At the HSE level, rubidium strontium tin sulfide (Rb2SrSn2S4) (space group C2/m, no. 12) shows an average distance between Rb and its 12 nearest neighbours of 3.781 Å.
At the GGA-PBEsol level, Rb2KV3Cl18 (space group Imm2) shows an average distance between Rb and its 12 nearest neighbours of 3.447 Å.
According to r²SCAN, Cs3RbIr2Cl2Br10 (space group Pmm2, no. 25) has an average distance between Rb and its 12 nearest neighbours of 3.727 Å.
According to GGA-PBEsol, rubidium potassium vanadium chloride (RbK2V3Cl18) (space group Imm2, no. 44) has an average distance between Rb and its 12 nearest neighbours of 3.450 Å.